When an unsupported (110) nanosheet comprising 6 cationic layers of t-ZrO$_{2}$ (P42/nmc) (Miller indices referred to a 3.6 × 3.6 × 5.2 Å cell, 2 HF adsorbed per 26 Å² surface cell on each side) is calculated with PBEsol on r²SCAN+rVV10 geometries (remark: not checked against measurements; the bare film is only metastable; it may have no barrier to the lower form; only metastable), the average adsorption energy E$_{ads}$ per HF molecule, referenced to the clean slab (negative if favourable) is -2.290 eV.